Computed values

r2SCAN predicts that Sr3Ni4Cu4 (#217) has a Sr 4d PDOS at EF (states/eV/Sr atom) of 0.091, a Ni 3d PDOS at EF (states/eV/Ni atom) of 0.23 and a Cu 3d PDOS at EF (states/eV/Cu atom) of 0.042.
r2SCAN gives HfTi3Bi2As2 (P3m1) a resistivity–mean free path product along the worst axis of 50.6 ×10⁻¹⁶ Ω m².
r2SCAN gives EuGe2-type barium disilicide a heat of formation of -0.42 eV per atom. Measurements on BaSi2 (Pnma) find a formation enthalpy of -36.6 kcal/mol, or -0.529 eV/atom (298 K).
HSE06 predicts that CsCu2VBr8 (#12) has a calculated lowest direct bandgap of 0.72 eV.